Crystal	Symmetry	Method	Remark	a-axis length [Å]	c-axis lattice parameter [Å]	experiment
magnesium bromide (MgBr2)	P-3m1, No. 164	revPBE	it relaxed far from the starting structure	3.939	8.610	a = 3.83, c = 6.27 Å (CdI2 type (C6))